{"formula": "orthorhombic Cu2 S3 Si1", "sg": "Fdd2", "case": "(010) face, t_film = 5.5 Å", "xc": "HSE06 hybrid DFT", "mean nearest-neighbour distance [angstrom]": 2.150, "z_max − z_min of the slab's atomic positions [angstrom]": 4.152, "minimum atomic pair distance r_min [angstrom]": 2.065}